Simulation summary

compound  symmetry  theory  volume [Å³ per atom]
hexagonal HgSnS<sub>2</sub>  #187  LDA  28.1